Calculated properties

Formula, Case, Functional, Ag Bader charge [e], Local magnetic moment on the Ag atom from Hirshfeld partitioning [μB], N↑ − N↓ [μB], d_min(Ag–C) [Å]
"single Ag adatom on suspended graphene with one C vacancy, biaxially stretched by 2%", at its final position after adsorption, r2SCAN+rVV10, 0.49, 0.15, 1, 2.13